First-principles data

Within DD-PBE0 on HSE06 geometries, Sc_Ga–N_i in wurtzite gallium(III) nitride (P6_3mc) (charge +1, spin 1, about Cs symmetry, nucleus: Ga with 4 N at 1.92 to 1.96 Å, 4.51 Å from the atom with the most spin, mean of 2 alike) (remark: the isotropic part lacks core polarization) is found to have an isotropic ⁶⁹Ga hyperfine coupling a of 6.60 MHz and an axial ⁶⁹Ga hyperfine coupling b (A∥ = a + 2b) of 0.98 MHz.